hybrid DFT (HSE06) gives the As(S) defect (site 1 of 2) in Pb5S3Se2 (Fmmm) (1 out of 9) (remark: doubtful) a calculated widest gap near the Fermi level of 0.447 eV.

TPSSh predicts that Pb3SrTe4 (Cmmm) has a calculated widest gap near the Fermi level of 1.481 eV and a calculated gap between filled and empty levels of 1.481 eV.

HSE12s predicts that the Se(S)^× defect (next to 3 Ge) in GeS2Se2Sn (P3m1) (24-site supercell) has a calculated widest gap near the Fermi level of 0.718 eV and a calculated gap between filled and empty levels of 0.718 eV.

hybrid DFT (HSE06) predicts that a neutral Si vacancy (site 2 of 2) in GeSiO4 (Pmmm) (48-atom cell) has a calculated widest gap near the Fermi level of 3.404 eV, a calculated gap between filled and empty levels of 0.351 eV, a net spin moment of the cell of 4 μB and a largest spin moment on one atom of 0.668 μB.

DD-RSH-CAM predicts that the Al(B) defect in B2K3O6Y (Pnnm) (dopant: Al, 25%) has a calculated widest gap near the Fermi level of 6.751 eV and a calculated gap between filled and empty levels of 6.751 eV.

hybrid DFT (HSE06) gives the H(O) defect in NaCl-type strontium monoxide (1 out of 16) a calculated widest gap near the Fermi level of 4.657 eV and a calculated gap between filled and empty levels of 0.000 eV. Measurements on undoped SrO (Fm-3m) find a band gap of 5.7 eV.

r²SCAN+D3(BJ) gives Br substituting for Te (site 4 of 4) in Cd8STe7 (Amm2) (1 in 14) a calculated widest gap near the Fermi level of 1.085 eV and a calculated gap between filled and empty levels of 0.000 eV.

hybrid DFT (HSE06) predicts that AgF6GeTl (P312) has a calculated widest gap near the Fermi level of 5.169 eV and a calculated gap between filled and empty levels of 5.169 eV.